Ru (0001), bare, reaction C3H7ClSi* → C3H7* + ClSi* at a full inhibitor layer of trichloro(propyl)silane (bound by Si(nPr)Cl3 → SiC3H7Cl* + 2 Cl*; 1.3 per nm²), 1.57 nm² cell | r2SCAN+rVV10 (remark: an unconfirmed saddle) | q_Bader of the reacting Ru atom at the transition state: -0.03 e | q_Bader of the reacting Si atom at the transition state: 1.41 e | q_Bader of the reacting C atom at the transition state: -0.45 e